Calculated properties

## In-Ga-Zn oxide (amorphous, 2:1:1 metal atomic ratio), O atom (of a hydroxyl; neighbours Ga at 1.89 Å (which has 4 O), In at 2.22 Å (6 O); H at 0.966 Å; 0.97 Å from the defect) at interstitial H (charge +1; as a hydroxyl; nearest metals Ga at 2.5 Å, In at 2.7 Å, In at 3.0 Å, In at 3.3 Å and Zn at 3.5 Å)
r2SCAN ΔSCF results
remark: a learned potential made the glass; without the cell's charged background, about 0.2 eV higher per unit of positive charge
O 1s BE shift vs. mean O BE of the defect-free film: 2.35 eV

## alpha-quartz SiO2 [P3221], F on O's site next to Zr on Si's site, charge -1, atom: O with 1 Si at 1.60 Å and 1 Zr at 1.96 Å, 2.0 Å from the defect
HSE06 ΔSCF on r2SCAN geometries results
remark: such values missed their lab check
E_B(O 1s) − E_B(O 1s, perfect crystal): -2.17 eV

## TiN(001)/monoclinic HfO2(010)/TiN(001) capacitor with excess oxygen (3.7 atoms/nm²), O atom (bonded to 2 Hf at 2.08 to 2.14 Å and 1 Ti at 2.08 Å; 2.5 Å from the defect's centre; 2.0 Å into the monoclinic HfO2(010) from the electrode's outer plane) at an O vacancy (2.0 Å into the monoclinic HfO2(010) from the electrode's outer plane) in a stack
LAK ΔSCF on r2SCAN geometries results
remark: atoms' shifts narrowly missed their lab check; one small model of the interface; a lower structure may be missing; the shift's zero is unsure by a few tenths of an eV
O 1s BE shift (zero at the mean line of defect-free monoclinic HfO2(010), 3–5.5 Å from the metal): -0.44 eV

## amorphous InGaZnO4 with a low mass density of 5.53 g cm⁻³, O atom (neighbours Zn at 1.95 Å (which has 5 O), Zn at 1.99 Å (4 O), Zn at 2.15 Å (4 O), In at 2.15 Å (6 O); 3.72 Å from the defect) at an O vacancy holding one H (charge -1; as H on metal; the missing O was bonded to 1 In, 1 Ga and 2 Zn; nearest metals Ga at 1.9 Å, Zn at 2.0 Å, In at 2.2 Å, Zn at 2.7 Å and Ga at 3.5 Å)
LAK ΔSCF on r2SCAN geometries results
remark: not checked against measurements; a learned potential made the glass; it may ionize in a larger cell; metals trap two of the electrons, and in HSE06 such forms are almost never as stable as charge +1; without the cell's charged background, about 0.2 eV higher per unit of positive charge
O 1s BE shift vs. mean O BE of the defect-free film: -0.67 eV

## pristine (010) facet of β-phase Ga2O3, O atom (in C5HF6O2; bonded to C; accepting an H bond from O) of reacted hexafluoroacetylacetone (enol) (split into C5HF6O2 (on Ga and O) and H (on O)), θ = 0.73 nm⁻²
HSE06 ΔSCF on r2SCAN+rVV10 geometries results
remark: not checked against measurements; the surface is metastable, as it has a lower form; other products may be lower
core-level O 1s binding-energy shift (relative to O bonded to C in gaseous Hhfac): -1.28 eV

## HfO2/In-terminated InAs(001), O atom (bonded to 3 Hf at 2.00 to 2.10 Å; 5.9 Å into the amorphous HfO2 from the interface) in a stack
r2SCAN ΔSCF on HSE06 geometries results
remark: atoms' shifts narrowly missed their lab check; one small model of the interface
O 1s CLS vs. mean BE inside a-HfO2: 0.20 eV

## In-Ga-Zn oxide (amorphous, 3:1:1 metal atomic ratio), O atom (neighbours Ga at 1.89 Å (which has 5 O), In at 2.03 Å (4 O), In at 2.17 Å (5 O); 2.61 Å from the defect) at an O vacancy (charge +2; the missing O was bonded to 4 In; nearest metals In at 2.4 Å, Ga at 2.4 Å, In at 2.6 Å, In at 2.7 Å and In at 2.7 Å)
r2SCAN ΔSCF results
remark: not checked against measurements; a learned potential made the glass; the structure isn't a minimum in HSE06; without the cell's charged background, about 0.2 eV higher per unit of positive charge
O 1s BE shift vs. mean O BE of the defect-free film: 0.81 eV

## wurtzite ZnO [P63mc], Mg on Zn's site next to a vacancy of Zn, charge -2, atom: O with 1 Mg at 1.88 Å and 2 Zn at 1.88 Å, 1.9 Å from the defect
PBEsol ΔSCF on r2SCAN geometries results
remark: such values missed their lab check
E_B(O 1s) − E_B(O 1s, perfect crystal): -1.92 eV

## HfO2/SiO2 on Si(110), O atom (bonded to 1 H at 0.97 Å, 1 Si at 1.71 Å and 1 Hf at 2.17 Å; bonded to the added H; 1.4 Å into the amorphous SiO2 from the SiO2/HfO2 interface nearest the channel's lower face) at interstitial H (charge +1; 1.5 Å into the amorphous SiO2 from the SiO2/HfO2 interface nearest the channel's lower face) in a stack
PBEsol ΔSCF on HSE06 geometries results
remark: atoms' shifts narrowly missed their lab check; one small model of the interface; a final state kept from drawing electrons into an empty level
O 1s core-level shift relative to the same atom in the defect-free structure: 3.55 eV
initial-state term of ΔE_B(O 1s) relative to the same atom in the defect-free model: 2.93 eV
final-state term of ΔE_B(O 1s) relative to the same atom in the defect-free model: 0.62 eV

## atomistic model 2 of SiO2 on the (001) surface of silicon, O atom (bonded to 2 Si at 1.64 to 1.66 Å with an angle of 137°; 2.9 Å from the defect's centre; 1.2 Å into the amorphous SiO2 from the interface) at a regular Si-Si bond with added NH (charge 0; 1.4 Å into the Si from the interface) in a stack
r2SCAN ΔSCF on HSE06 geometries results
remark: atoms' shifts narrowly missed their lab check; one small model of the interface
O 1s core-level shift relative to the same atom in the defect-free structure: 0.13 eV

## α-Al2O3 [R-3c], Cl on O's site next to interstitial H, charge +2, atom: O with 1 H at 0.99 Å and 3 Al at 1.86 to 2.10 Å, 1.0 Å from the defect
HSE06 ΔSCF on r2SCAN geometries results
remark: such values missed their lab check
E_B(O 1s) − E_B(O 1s, perfect crystal): 2.28 eV

## nitrided SiO2 on the polar faces of 4H-SiC, O atom (bonded to 1 H at 1.03 Å and 1 Si at 1.58 Å with an angle of 126°; bonded to the added H; 1.5 Å into the amorphous SiO2 from the interface at the C face (000-1) of 4H-SiC) at interstitial H (charge -1; 0.7 Å into the amorphous SiO2 from the interface at the C face (000-1) of 4H-SiC) in a stack
r2SCAN ΔSCF on HSE06 geometries results
remark: atoms' shifts narrowly missed their lab check; one small model of the interface; the H stays a proton, with its electrons on the stack's own atoms
ΔE_B(O 1s) referenced to the average line position inside the a-SiO2 layer without the defect: -2.01 eV

## bare, distorted (100) surface of cubic TaN, O atom (bonded to H and O, and to Ta of the surface) of intact adsorbed H2O2, θ = 0.65 nm⁻²
r2SCAN ΔSCF on r2SCAN+rVV10 geometries results
remark: not checked against measurements; the thin slab distorts; the surface is metastable, as it has a lower form; the slab is probably too thin, so it may be 0.4 eV off; at best metastable, as a reacted form is lower
O 1s XPS chemical shift with respect to O bonded to H and O in H2O2 gas, with the work function of the surface before adsorption added: -3.79 eV
initial-state part of the O 1s shift (relative to O bonded to H and O in gaseous H2O2, after adding the adsorbate-free surface's work function): 1.34 eV
final-state (screening) part of the O 1s shift (relative to O bonded to H and O in gaseous H2O2, after adding the adsorbate-free surface's work function): -5.13 eV

## amorphous Ga-Zn oxide (Ga:Zn = 5:1), O atom (neighbours Ga at 1.90 Å (which has 4 O), Ga at 1.90 Å (5 O), Ga at 2.12 Å (5 O), Zn at 2.14 Å (4 O); 3.09 Å from the defect) at an O vacancy (charge +2; the missing O was bonded to 3 Ga and 1 Zn; nearest metals Ga at 2.1 Å, Ga at 2.3 Å, Ga at 2.8 Å, Zn at 2.9 Å and Ga at 3.1 Å)
r2SCAN ΔSCF results
remark: not checked against measurements; a learned potential made the glass; includes a lasting rearrangement of the glass; without the cell's charged background, about 0.2 eV higher per unit of positive charge
O 1s BE shift vs. mean O BE of the defect-free film: 0.32 eV

## a-Al2O3 on a-SiO2, O atom (bonded to 2 Si at 1.58 to 1.62 Å with an angle of 137°; 0.8 Å into the amorphous SiO2 from the interface) in a stack
HSE06 ΔSCF results
remark: atoms' shifts narrowly missed their lab check; one small model of the interface; includes this model's interface dipole
O 1s CLS vs. mean BE inside a-Al2O3: 1.67 eV

## rutile GeO2 [P4_2/mnm, no. 136], As_Ge center, charge +1, atom: O with 1 As at 1.83 Å and 2 Ge at 1.91 to 1.97 Å, 1.8 Å from the defect
r2SCAN ΔSCF results
remark: such values missed their lab check
E_B(O 1s) − E_B(O 1s, perfect crystal): 0.73 eV
initial-state contribution to the O 1s core-level shift relative to the perfect crystal: 0.85 eV
final-state contribution to the O 1s core-level shift relative to the perfect crystal: -0.12 eV